First-principles data

We ran rev-vdW-DF2 with HSE06 band edges on interstitial Cr in Ta3N5 (Cmcm) (with the pure elements as reservoirs) (remark: a lower state may be missing; not checked against measurements) and found that its formation energy with Fermi level in mid gap is -0.45 eV and its most stable charge with Fermi level in mid gap is 3 e.

When Mg on In's site in InAl7N8 (Cm) (an ordered alloy, with the pure elements as reservoirs) is calculated with rev-vdW-DF2 with HSE06 band edges (remark: not checked against measurements), the formation energy with Fermi level in mid gap is -1.64 eV and the most stable charge with Fermi level in mid gap is -1 e.

When a Mo dopant on a Mg site in rutile magnesium fluoride (with the pure elements as reservoirs) is calculated with DFT-HSE06 (remark: a hybrid suits this metal reservoir poorly; not checked against measurements), the formation energy with Fermi level in mid gap is 4.44 eV, the most stable charge with Fermi level in mid gap is 1 e, the formation energy with Fermi level at valence band top (charge +3) is -3.61 eV, the formation energy with Fermi level at valence band top (charge +2) is -2.98 eV, the formation energy with Fermi level at valence band top (charge +1) is -0.30 eV and the formation energy with Fermi level at valence band top (charge 0) is 6.83 eV.

We ran DFT-HSE06 on Ta on Al's site in In3AlAs4 (P-43m) (an ordered alloy, with the pure elements as reservoirs) (remark: a hybrid suits this metal reservoir poorly; not checked against measurements) and found that its formation energy with Fermi level in mid gap is 2.13 eV, its most stable charge with Fermi level in mid gap is 1 e, its formation energy with Fermi level at valence band top (charge +2) is 1.15 eV, its formation energy with Fermi level at valence band top (charge +1) is 1.61 eV and its formation energy with Fermi level at valence band top (charge 0) is 2.44 eV.

We ran DFT-HSE06 on interstitial O in cubic calcium fluoride (with the pure elements as reservoirs) (remark: a lower state may be missing; the guest may have taken a host atom's site; not checked against measurements) and found that its formation energy with Fermi level in mid gap is 2.75 eV, its most stable charge with Fermi level in mid gap is -1 e, its formation energy with Fermi level at valence band top (charge -1) is 7.47 eV and its formation energy with Fermi level at valence band top (charge -2) is 12.44 eV.

When Cr on Ga's site in GaAl7N8 (Cm) (an ordered alloy, with the pure elements as reservoirs) is calculated with r2SCAN with HSE06 band edges (remark: not checked against measurements), the formation energy with Fermi level in mid gap is 1.11 eV and the most stable charge with Fermi level in mid gap is 1 e.

We ran r2SCAN+rVV10 with HSE06 band edges on a Te dopant on a P site in ZB indium phosphide (with the pure elements as reservoirs) (remark: not checked against measurements) and found that its formation energy with Fermi level in mid gap is -0.05 eV and its most stable charge with Fermi level in mid gap is 1 e.

We ran DFT-HSE06 on interstitial Al in ferroelectric lithium tantalate (with the pure elements as reservoirs) (remark: a lower state may be missing; the guest may have taken a host atom's site; not checked against measurements) and found that its formation energy with Fermi level in mid gap is -4.78 eV, its most stable charge with Fermi level in mid gap is 3 e, its formation energy with Fermi level at valence band top (charge +3) is -13.02 eV and its formation energy with Fermi level at valence band top (charge +2) is -7.92 eV.

We ran DFT-HSE06 on a Zr dopant on a Si site in 3C-silicon carbide (with the pure elements as reservoirs) (remark: a hybrid suits this metal reservoir poorly; not checked against measurements) and found that its formation energy with Fermi level in mid gap is 2.19 eV, its most stable charge with Fermi level in mid gap is 0.00 e and its formation energy with Fermi level at valence band top (charge 0) is 2.19 eV.

We ran r2SCAN+rVV10 with HSE06 band edges on a Cd dopant on a Ge site in rhombohedral germanium telluride (with the pure elements as reservoirs) (remark: not checked against measurements) and found that its formation energy with Fermi level in mid gap is -0.60 eV and its most stable charge with Fermi level in mid gap is 0.00 e.

When interstitial Cu in rutile titanium dioxide (No. 136) (with the pure elements as reservoirs) is calculated with rev-vdW-DF2 with HSE06 band edges (remark: a lower state may be missing; not checked against measurements), the formation energy with Fermi level in mid gap is 0.94 eV and the most stable charge with Fermi level in mid gap is 2 e.

We ran r2SCAN with HSE06 band edges on interstitial Cu in β-gallium oxide (with the pure elements as reservoirs) (remark: a lower state may be missing; not checked against measurements) and found that its formation energy with Fermi level in mid gap is 1.71 eV and its most stable charge with Fermi level in mid gap is 1 e.